Calculated properties

formula; symmetry; functional; mean Bader basin volume (Mn) [Å³]; mean Bader basin volume (Ni) [Å³]; mean Bader basin volume (Ir) [Å³]
MnNi2Ir; I-4m2; r²SCAN; 9.6; 10.7; 17.3